When As incorporated on the Zr sublattice in baddeleyite (zirconium(IV) oxide) (total magnetization (μB): 1 for q = 0, 0 for q = -1) is calculated with r2SCAN + one-dimensional multiphonon theory with HSE06 coupling (remark: one charge is never the lowest (negative U); depends on where the coupling is taken; such values missed their lab check badly, and real capture can be far faster), the direct multiphonon capture cross-section at 300 K (electron capture at charge 0) is 6.6e-24 cm².
We ran HSE06 + one-dimensional multiphonon theory on a divacancy (V2) in α-germanium (total magnetization (μB): 2 for q = -2, 1 for q = -3) (remark: the spin is unsure; a lower electronic state was found; less sure for a partly filled level; from an extrapolated curve; other routes probably dominate; such values missed their lab check badly, and real capture can be far faster) and found that its direct multiphonon capture cross-section at 300 K (electron capture at charge -2) is 2.5e-19 cm², its direct multiphonon capture cross-section at 150 K (electron capture at charge -2) is 4.7e-22 cm², its direct multiphonon capture cross-section at 450 K (electron capture at charge -2) is 3.6e-18 cm², its direct multiphonon capture coefficient at 300 K (electron capture at charge -2) is 6.4e-12 cm³/s and its activation energy of the capture cross-section near 300 K (electron capture at charge -2) is 0.20 eV.
When Mg on Si's site next to interstitial H in 4H-SiC [P63mc] (on the quasi-cubic site of Si, net spin 2 μB at charge +1 and 1 μB at charge 0, in a metastable form at charge +1) is calculated with r2SCAN + one-dimensional multiphonon theory with HSE06 coupling (remark: one charge would lose its carrier to a band; such values missed their lab check badly, and real capture can be far faster), the direct multiphonon capture cross-section at 300 K (hole capture at charge 0) is 3.4e-15 cm².
When a vacant O site next to Lu incorporated on the Hf sublattice in monoclinic hafnium(IV) oxide (on O bonded to 3 Hf at 2.08 Å on average, magnetization 1 μB per cell at charge 0 and 0 μB per cell at charge -1) is calculated with HISS + one-dimensional multiphonon theory with HSE06 coupling (remark: such values missed their lab check badly, and real capture can be far faster), the direct multiphonon capture cross-section at 300 K (electron capture at charge 0) is 1.9e-16 cm².
When Co on Ga's site in β-Ga2O3 [C2/m] (on the Ga site with 6 O neighbours at a mean 2.00 Å, net spin 0 μB at charge 0 and 1 μB at charge -1, in a metastable form at charge -1) is calculated with r2SCAN + one-dimensional multiphonon theory with HSE06 coupling (remark: the spin is unsure; a lower electronic state was found; a real capture probably passes through an excited state; the host also self-traps holes; other routes probably dominate; such values missed their lab check badly, and real capture can be far faster), the direct multiphonon capture cross-section at 300 K (hole capture at charge -1) is 8.2e-21 cm².
We ran r2SCAN + one-dimensional multiphonon theory with HSE06 coupling on Rh incorporated on the Ga sublattice in CuAu-I ordered In0.5Ga0.5As [P-4m2, No. 115] (total magnetization (μB): 1 for q = +1, 2 for q = 0) (remark: the spin is unsure; other routes probably dominate; depends on where the coupling is taken; such values missed their lab check badly, and real capture can be far faster) and found that its direct multiphonon capture cross-section at 300 K (electron capture at charge +1) is 9.1e-21 cm².
When a vacancy of Ti in tetragonal SrTiO3 [I4/mcm] (net spin 1 μB at charge -1 and 0 μB at charge -2, in a metastable form at charge -1) is calculated with r2SCAN + one-dimensional multiphonon theory with HSE06 coupling (remark: one charge is never the lowest (negative U); one charge would lose its carrier to a band; depends on the cell's size; may include a distortion of the host itself; such values missed their lab check badly, and real capture can be far faster), the direct multiphonon capture cross-section at 300 K (electron capture at charge -1) is 1.9e-18 cm².
We ran DD-r2SCAN + one-dimensional multiphonon theory with HSE06 coupling on Mo incorporated on the Zn sublattice in zincite (zinc monoxide) (total magnetization (μB): 0 for q = +4, 1 for q = +3) (remark: an unsure charge correction; from an extrapolated curve; other routes probably dominate; such values missed their lab check badly, and real capture can be far faster) and found that its direct multiphonon capture cross-section at 300 K (electron capture at charge +4) is 9.8e-22 cm².
We ran HSE06 + one-dimensional multiphonon theory on Zn incorporated on the Ge sublattice in rutile germanium(IV) oxide (total magnetization (μB): 1 for q = -1, 0 for q = -2) (remark: from an extrapolated curve; other routes probably dominate; such values missed their lab check badly, and real capture can be far faster) and found that its direct multiphonon capture cross-section at 300 K (hole capture at charge -2) is 4.3e-22 cm², its direct multiphonon capture cross-section at 150 K (hole capture at charge -2) is 8.1e-22 cm², its direct multiphonon capture cross-section at 450 K (hole capture at charge -2) is 3.1e-22 cm², its direct multiphonon capture coefficient at 300 K (hole capture at charge -2) is 4.4e-15 cm³/s and its activation energy of the capture cross-section near 300 K (hole capture at charge -2) is -0.02 eV.
When Sn incorporated on the Si sublattice next to F incorporated on the O sublattice in alpha-quartz silicon(IV) oxide (net magnetization 0 μB (q = +1), 1 μB (q = 0), metastable geometry for q = +1) is calculated with HSE06 + one-dimensional multiphonon theory (remark: it has rearranged away from the named sites; such values missed their lab check badly, and real capture can be far faster), the direct multiphonon capture cross-section at 300 K (hole capture at charge 0) is 1.7e-22 cm², the direct multiphonon capture cross-section at 150 K (hole capture at charge 0) is 4.9e-23 cm², the direct multiphonon capture cross-section at 450 K (hole capture at charge 0) is 6.7e-22 cm², the direct multiphonon capture coefficient at 300 K (hole capture at charge 0) is 9.9e-16 cm³/s and the activation energy of the capture cross-section near 300 K (hole capture at charge 0) is 0.07 eV.
When Sn on Ga's site next to interstitial H in wurtzite GaN [P63mc] (net spin 1 μB at charge +1 and 0 μB at charge 0, in a metastable form at charge 0) is calculated with r2SCAN + one-dimensional multiphonon theory with HSE06 coupling (remark: one charge is never the lowest (negative U); from an extrapolated curve; near or past the s-wave limit, so it only shows fast capture; such values missed their lab check badly, and real capture can be far faster), the direct multiphonon capture cross-section at 300 K (electron capture at charge +1) is 8e-13 cm².
When Ge incorporated on the Hf sublattice in ordered Hf0.5Zr0.5O2 [Pc, No. 7] (total magnetization (μB): 0 for q = 0, 1 for q = -1) is calculated with DD-r2SCAN + one-dimensional multiphonon theory with HSE06 coupling (remark: one charge is never the lowest (negative U); one vibration describes it poorly; from an extrapolated curve; such values missed their lab check badly, and real capture can be far faster), the direct multiphonon capture cross-section at 300 K (electron capture at charge 0) is 2e-15 cm².
We ran HSE06 + one-dimensional multiphonon theory on Au incorporated on the Ti sublattice in rutile titanium(IV) oxide (spin moment 1 μB at q = 0, 0 μB at q = -1, metastable structure at q = 0 and -1) (remark: one charge is never the lowest (negative U); depends on the cell's size; a lower state was found; such values missed their lab check badly, and real capture can be far faster) and found that its direct multiphonon capture cross-section at 300 K (electron capture at charge 0) is 2.3e-18 cm², its direct multiphonon capture cross-section at 150 K (electron capture at charge 0) is 1.7e-18 cm², its direct multiphonon capture cross-section at 450 K (electron capture at charge 0) is 4.1e-18 cm², its direct multiphonon capture coefficient at 300 K (electron capture at charge 0) is 2.9e-11 cm³/s and its activation energy of the capture cross-section near 300 K (electron capture at charge 0) is 0.03 eV.
When As on Ga's site next to interstitial H in zinc-blende GaAs [F-43m] (net spin 1 μB at charge 0 and 0 μB at charge -1) is calculated with DD-r2SCAN + one-dimensional multiphonon theory with HSE06 coupling (remark: one charge is never the lowest (negative U); such values missed their lab check badly, and real capture can be far faster), the direct multiphonon capture cross-section at 300 K (electron capture at charge 0) is 2.8e-15 cm².
When a vacant O site next to La incorporated on the Al sublattice in α-aluminum(III) oxide [R-3c, No. 167] (total magnetization (μB): 0 for q = 0, 1 for q = -1) is calculated with r2SCAN + one-dimensional multiphonon theory with HSE06 coupling (remark: such values missed their lab check badly, and real capture can be far faster), the direct multiphonon capture cross-section at 300 K (electron capture at charge 0) is 6.5e-17 cm².
When Hf incorporated on the Si sublattice next to C incorporated on the Si sublattice in β-trisilicon tetranitride (total magnetization (μB): 1 for q = -1, 0 for q = -2) is calculated with r2SCAN + one-dimensional multiphonon theory with HSE06 coupling (remark: it has rearranged away from the named sites; one vibration describes it poorly; such values missed their lab check badly, and real capture can be far faster), the direct multiphonon capture cross-section at 300 K (electron capture at charge -1) is 2.9e-16 cm².